Simulation summary

| Formula | Space group | System | Method | Result |
|---|---|---|---|---|
| WVSe2Te2 | P3m1 | - | hybrid DFT (HSE06) | density of states within about 0.2 eV of the Fermi level 0.057 states/eV per atom; spin polarisation near the Fermi level 97.69 %; largest spin moment on one atom 1.308 μB |
| B3AlP2Sb2 | P3m1 | - | DFT (r2SCAN) | density of states within about 0.2 eV of the Fermi level 0.193 states/eV per atom |
| Mg2YN | R-3m | - | SCAN+rVV10 | density of states within about 0.2 eV of the Fermi level 0.436 states/eV per atom; mean Fermi velocity 3.117 10⁵ m/s |
| MgTi2Cu3 | P4/mmm | with the lattice vectors of MgTi2Pd3 | DFT (PBEsol) | density of states within about 0.2 eV of the Fermi level 1.040 states/eV per atom; spin polarisation near the Fermi level 5.76 %; largest spin moment on one atom 0.427 μB |
| Sr2Al3Ge | R-3m | - | hybrid DFT (HSE06) | density of states within about 0.2 eV of the Fermi level 0.334 states/eV per atom |
| Ta2WRu | F-43m | - | HSEsol | density of states within about 0.2 eV of the Fermi level 0.368 states/eV per atom; mean Fermi velocity 3.290 10⁵ m/s |
| ZrPdSi2 | R-3m | - | DFT (r2SCAN) | density of states within about 0.2 eV of the Fermi level 0.212 states/eV per atom; mean Fermi velocity 5.657 10⁵ m/s; Drude plasma energy (mean over directions) 3.611 eV; Drude plasma energy (in the basal plane) 3.404 eV; Drude plasma energy (along c) 3.995 eV; resistivity times mean free path, ρλ (mean over directions) 25.07 10⁻¹⁶ Ω m² |
| V3Mo2Ru | P4/mmm | - | DFT (LDA) | density of states within about 0.2 eV of the Fermi level 0.716 states/eV per atom |
| Zr3SSeTe4 | P3m1 | - | rVV10 | density of states within about 0.2 eV of the Fermi level 0.243 states/eV per atom |
| Ru5Ni | P-6m2 | - | DFT (LDA) | density of states within about 0.2 eV of the Fermi level 0.933 states/eV per atom |
| YCu5Te | P4/mmm | - | vdW-DF3-opt2 | density of states within about 0.2 eV of the Fermi level 0.461 states/eV per atom |
| TiAuIn2 | P4/mmm | under uniaxial strain of -3.6% in the [001] direction | DFT (r2SCAN) | density of states within about 0.2 eV of the Fermi level 0.515 states/eV per atom; mean Fermi velocity 4.436 10⁵ m/s; energy relative to the unstrained cell 7.619 meV/atom; uniaxial stress, positive in tension -3.342 GPa |
| HfTi2S5Se | P3m1 | - | DFT (LDA) | density of states within about 0.2 eV of the Fermi level 0.172 states/eV per atom |
| CdCuVO4 | Cm | - | DFT (PBEsol) | density of states within about 0.2 eV of the Fermi level 0.322 states/eV per atom; largest spin moment on one atom 0.144 μB |
| BaMgInSn2 | I-4m2 | - | DFT (LDA) | density of states within about 0.2 eV of the Fermi level 0.346 states/eV per atom |
| Ni2AuSn | Fm-3m | - | PBEsol+SOC | density of states within about 0.2 eV of the Fermi level 0.543 states/eV per atom |